Computed values

formula; case; functional; remark; O 1s XPS binding energy referred to the vacuum level of the surface before adsorption and calibrated to a single measured peak [eV]; O 1s core-level shift with respect to the substrate line [eV]; O 1s initial-state shift vs. the substrate line [eV]; relaxation contribution to the O 1s chemical shift with respect to the substrate peak [eV]
dried a-SiO2 with strained, exposed Si atoms and 1.4 free OH groups per nm²; "surface O atom (bonded to Si, and to Hf of the adsorbate; 0.2 Å below the adsorbate-free surface's top heavy atom; one of 2 alike) beside reacted HfF4 (split into F2Hf (on O) and 2 × F (on Si)), surface coverage 0.69 nm⁻²"; r2SCAN ΔSCF on r2SCAN+rVV10 geometries; "its lab check passed, but had no case like this; one small patch, and a learned potential made the glass; the surface is metastable, as it has a lower form; other products may be lower"; 537.17; -0.99; -0.69; -0.30